First-principles data

According to DFT-r2SCAN, an O atom (bonded to 3 Ga at 1.85 to 2.00 Å) in amorphous multicomponent oxide with In, Ga and Zn cations in a mole ratio of 1:1:2 (quenched sample no. 3, free of defects) (remark: such values missed their lab check; a learned potential made the glass) has a ¹⁷O quadrupolar coupling constant C_Q of 5.48 MHz and an electric-field-gradient (EFG) asymmetry η of 0.65.

At the r²SCAN+rVV10//rev-vdW-DF2 level, the formation of Al(N(CH3)2)* and (Cp)* from Al(N(CH3)2)(Cp)* on NiAl(110) with a terminating layer of Al and Ni atoms (remark: the same calculation in rev-vdW-DF2 missed its lab check; no saddle was found on the path) shows an energy barrier of the proposed pathway from the adsorbed reactant of 0.93 eV.